GGA-PBEsol predicts that random substitution of silicon by calcium in CaSi₂ (calcium disilicide) (R3̄m) (6.1 defects per 100 lattice sites, i.e. 9% of the Si sublattice) (remark: the lattice partly rebuilt itself on relaxing; a cell changed shape, which a film might not allow) has a shortest distance from Ca to the nearest Ca of 2.95 Å, a shortest distance from Ca to the nearest Si of 2.67 Å and a shortest distance from Si to the nearest Si of 2.31 Å.